First-principles data

Task: estimate the rev-vdW-DF2 result for the decomposition of surface-bound CH₃I to surface-bound CH₃ and iodine adatom on W(110).
Answer: C-I distance in the transition state (breaking bond) 2.64 Å, magnitude of the transition state's imaginary frequency (rigid slab) 202 cm-1, net Bader charge on the adsorbate in the transition state -0.33 e and zero-point correction to the forward barrier -0.06 eV